Calculated properties

rhombohedral AuGaO2 (R-3m), at 5 GPa by PBEsol => volume 11.6 A^3/atom